| crystal | space group | system | functional | result |
|---|---|---|---|---|
| Sc2AlSi | Amm2 | - | r²SCAN | magnetic moment 0.00 μB/atom |
| ScTeSe | P-1, #2 | - | r²SCAN+rVV10 | shear modulus 27 GPa; Young's modulus 70 GPa |
| Sr7Ca2Mn3V2O20 | C2/m, #12 | - | r²SCAN+U | magnetic moment 0.00 μB/atom |
| Hf7ZrO16 | P-1 | (11-3) surface | r²SCAN | surface energy 1.24 J/m2 |